First-principles data

DFT (r2SCAN) predicts that half-Heusler YNiSb has a hole mass (harmonic mean over directions) of 0.225 m_e.
r²SCAN+D3(BJ) gives C10H4Cl2N2S (P-1) (at 3 GPa) (remark: doubtful) a hole mass (harmonic mean over directions) of 1.102 m_e.
GLLB-SC predicts that CuCNS (P63mc) (-2.4% uniaxial strain along [1-100], other dimensions held) has a hole mass (harmonic mean over directions) of 0.730 m_e.
DFT (r2SCAN) predicts that Zr6MoWN12 (Cm) (+1% uniaxial strain along [010]) (remark: doubtful) has a hole mass (harmonic mean over directions) of 1.582 m_e.
r²SCAN+rVV10 predicts that C6H4BCl3N2Se (C2/m) (at 1.5 GPa) (remark: doubtful) has a hole mass (harmonic mean over directions) of 1.945 m_e.
LAK predicts that C6H8Cl2N2Ni (P2/c) (remark: doubtful) has a hole mass (harmonic mean over directions) of 2.717 m_e.
DFT (LDA) predicts that NaBiTi2O6 (R3) (-2.4% biaxial strain in the (0001) plane) has a hole mass (harmonic mean over directions) of 2.246 m_e.
DFT (r2SCAN) predicts that Ca3SnF2 (Cmcm) (at 1.5 GPa) (remark: doubtful) has a hole mass (harmonic mean over directions) of 0.579 m_e.
DFT-PBEsol gives Hf3ZrO8 (Cm) a hole mass (harmonic mean over directions) of 1.028 m_e and an energy relative to the Pm order of -0.074 meV/atom.
WC predicts that CsCrTe2 (R3m) (+1% biaxial strain in the (0001) plane) (remark: doubtful) has a hole mass (harmonic mean over directions) of 1.566 m_e.
MS1 gives NaMoIn2F6 (Fm-3m) (remark: doubtful) a hole mass (harmonic mean over directions) of 8.207 m_e.
r²SCAN+D3(BJ) predicts that LiH4PCO3 (P21/c) (-2.4% uniaxial strain along [010]) (remark: doubtful) has a hole mass (harmonic mean over directions) of 4.646 m_e.
HSE06+D3(BJ) gives CH7Ga3O (P-1) (-1.2% biaxial strain in the (010) plane) (remark: doubtful) a hole mass (harmonic mean over directions) of 1.002 m_e.
rev-vdW-DF2+U predicts that TiBi2RuO6 (R3) has a hole mass (harmonic mean over directions) of 1.676 m_e.
MS1 gives Sc2AlInS6 (Cm) a hole mass (harmonic mean over directions) of 0.727 m_e.
DFT-PBEsol gives NaICl2 (P63/mmc) a hole mass (harmonic mean over directions) of 1.246 m_e.
TPSS gives tetragonal LaVO4 (+2% uniaxial strain along [100], other dimensions held) (remark: doubtful) a hole mass (harmonic mean over directions) of 1.559 m_e.
DFT (LDA) gives C4O6 (P21/c) (remark: doubtful) a hole mass (harmonic mean over directions) of 5.589 m_e.
DFT-PBEsol predicts that RuGa2 (Fddd) (+1% biaxial strain in the (001) plane) (remark: doubtful: the gap is so narrow that the bands may be inverted) has a hole mass (harmonic mean over directions) of 0.195 m_e.
r²SCAN+rVV10 predicts that PbSnS2 (Amm2) has a hole mass (harmonic mean over directions) of 0.213 m_e.
MS0 predicts that RaO (P63/mmc) (remark: doubtful) has a hole mass (harmonic mean over directions) of 1.093 m_e.
r²SCAN+D3(BJ) predicts that C20H10N4O2 (P-1) (at 2 GPa) has a hole mass (harmonic mean over directions) of 2.606 m_e.
AK13 predicts that PTeF3 (Pmn21) (at 8 GPa) has a hole mass (harmonic mean over directions) of 0.924 m_e.
vdW-DF-cx predicts that YGe3O6H3 (R3m) has a hole mass (harmonic mean over directions) of 2.718 m_e.